standard-density a-SiO2 network prepared by the bond-switch technique, one NH3 molecule, at one cell's bottleneck, in a ring of 8 Si and 8 O atoms, centred 1.9 Å from the nearest atom of the undisturbed glass, closest contact N to Si 2.04 Å
functional: transition-state theory on r2SCAN+rVV10
remark: not checked against measurements; the glass is a bond-switching model; may hold only below about 10^1 Pa; uncertain by an order of magnitude or more; a real film may be far more permeable
log10 of the permeability in mol/(m s Pa) (that cell's, dilute gas, 25 °C): -25.0